compound; symmetry; case; method; remark; result; experiment
Ta4WTi2C7; Cm; -; PBEsol+SOC; doubtful: the average over energy may be far from the value at the Fermi level itself, and can even change the other way; DOS near EF (about ±0.4 eV) 0.321 states/eV per atom; -
C1 N2 Ta2 Ti1; Cm; -; PW91; -; DOS near EF (about ±0.4 eV) 0.395 states/eV per atom; -
Cr6 P1 Sb5; R32; on the lattice of Cr6PAs5; DFT (PBEsol); -; "DOS near EF (about ±0.4 eV) 0.744 states/eV per atom; DOS spin polarization near EF 10.30 %; maximum site-projected spin moment 1.574 Bohr magnetons"; -
N3 Nb1 Ta1 V1; P3m1; -; revPBE; -; DOS near EF (about ±0.4 eV) 0.141 states/eV per atom; -
Se3 Ta1 Te5 W3; Pm; -; PBE+D3(BJ); -; DOS near EF (about ±0.4 eV) 0.315 states/eV per atom; -
Ge1 Pt2 Si1 Ti2; Pmn2_1; -0.5% uniaxial strain along [010]; DFT (PBEsol); doubtful: the average over energy may be far from the value at the Fermi level itself, and can even change the other way; DOS near EF (about ±0.4 eV) 0.449 states/eV per atom; -
Ga2 I1 N1; P3m1; -; DFT-LDA; -; DOS near EF (about ±0.4 eV) 0.300 states/eV per atom; -
Ba1 O2 Pd1; P4/mmm; -; DFT (PBE); doubtful; DOS near EF (about ±0.4 eV) 0.521 states/eV per atom; -
Hf3 Nb2 O10; I4/mmm; +2.4% biaxial strain in the (001) plane; DFT (PBEsol); doubtful: the average over energy may be far from the value at the Fermi level itself, and can even change the other way; DOS near EF (about ±0.4 eV) 0.500 states/eV per atom; -
ordered SnSe0.5Te1.5; Imm2; on the lattice of Mo2SeTe3; rev-vdW-DF2; -; DOS near EF (about ±0.4 eV) 0.614 states/eV per atom; -
CuNi2O4; Fd-3m; -; DFT (PBEsol); doubtful; "DOS near EF (about ±0.4 eV) 0.562 states/eV per atom; DOS spin polarization near EF 33.89 %"; -
Nb2ZrMoO8; Pmm2; +3% uniaxial strain along [010], other dimensions held; DFT (PBE); -; DOS near EF (about ±0.4 eV) 0.801 states/eV per atom; -
TiMn2; P63/mmc; -; DFT-LDA; -; DOS near EF (about ±0.4 eV) 1.318 states/eV per atom; -
Hf2Ta3CrC6; Cm; -; optB88-vdW; -; "DOS near EF (about ±0.4 eV) 0.288 states/eV per atom; DOS spin polarization near EF 0.78 %; maximum site-projected spin moment 2.030 Bohr magnetons"; -
ZrWB4; P-6m2; on the lattice of NbWB4; SCAN; -; DOS near EF (about ±0.4 eV) 0.169 states/eV per atom; -
Cd1 Tl1; P4/mmm; -; WC; -; DOS near EF (about ±0.4 eV) 0.420 states/eV per atom; -
HfVSn2S8; C2/m; -; DFT-LDA; -; "DOS near EF (about ±0.4 eV) 0.409 states/eV per atom; DOS spin polarization near EF 38.15 %; maximum site-projected spin moment 0.745 Bohr magnetons"; -
Ti3ReS8; P-6m2; on the lattice of Mo3ReS8; PBE+D3(BJ); doubtful; "DOS near EF (about ±0.4 eV) 0.421 states/eV per atom; DOS spin polarization near EF 7.02 %"; -
delta-MoN; P63mc; +1% biaxial strain in the (0001) plane; BLYP; doubtful: the average over energy may be far from the value at the Fermi level itself, and can even change the other way; DOS near EF (about ±0.4 eV) 0.399 states/eV per atom; -
Co3 Mo1 Nb3 Ru5; Pmm2; -; DFT (PBE); -; DOS near EF (about ±0.4 eV) 1.091 states/eV per atom; -
eta-Fe5Si3; -; +2% biaxial strain in the (0001) plane, other dimensions held; RPBE; -; "DOS near EF (about ±0.4 eV) 0.848 states/eV per atom; DOS spin polarization near EF -57.69 %; maximum site-projected spin moment 1.977 Bohr magnetons"; unstrained Fe5Si3 (Mn5Si3 type, P63/mcm): ordered moment 1.05 μB (for Fe, one of two inequivalent Fe sites)
Al5 V2; P4/mbm; +1% biaxial strain in the (001) plane, other dimensions held; DFT (PBEsol); -; "DOS near EF (about ±0.4 eV) 0.612 states/eV per atom; strain energy 2.963 meV per atom; mean in-plane stress (negative in compression) 2.858 GPa"; -
Ir3 O8 W1; C2/m; +1.5% biaxial strain in the (100) plane; DFT (PBEsol); -; DOS near EF (about ±0.4 eV) 0.420 states/eV per atom; -
Mo1 Re1 S8 W2; P3m1; -; DFT-LDA; -; DOS near EF (about ±0.4 eV) 0.293 states/eV per atom; -
Ba1 Fe2 S3; Cmcm; -1.5% uniaxial strain along [100]; DFT (PBE); doubtful; "DOS near EF (about ±0.4 eV) 0.668 states/eV per atom; strain energy 1.088 meV per atom; applied uniaxial stress (σ > 0 for tension) -1.033 GPa"; -
Fe1 Mn1 Sb1; P4/nmm; -; r2SCAN meta-GGA; -; "DOS near EF (about ±0.4 eV) 0.809 states/eV per atom; maximum site-projected spin moment 3.410 Bohr magnetons"; -
Hf1 S8 W3; P-6m2; on the lattice of W3VS8; r2SCAN meta-GGA; -; DOS near EF (about ±0.4 eV) 0.097 states/eV per atom; -
I1 N2 P1 Ta2; Pc; -; r2SCAN meta-GGA; -; DOS near EF (about ±0.4 eV) 0.347 states/eV per atom; -
Mo2 Se1 Te7 W2; Pm; +2% biaxial strain in the (001) plane, other dimensions held; rev-vdW-DF2; -; DOS near EF (about ±0.4 eV) 0.328 states/eV per atom; -
Hf1 N2 Nb1; Imma; at 5 GPa; DFT (PBEsol); -; DOS near EF (about ±0.4 eV) 0.359 states/eV per atom; -
GaB12C2; R-3m; -; DFT (PBEsol); -; DOS near EF (about ±0.4 eV) 0.126 states/eV per atom; -
Co3 Ge1 Ni1 Si1; Pm; +3% biaxial strain in the (010) plane; DFT (PBE); -; "DOS near EF (about ±0.4 eV) 0.889 states/eV per atom; DOS spin polarization near EF -31.14 %; maximum site-projected spin moment 0.806 Bohr magnetons; strain energy 16.60 meV per atom; mean in-plane stress (negative in compression) 7.387 GPa"; -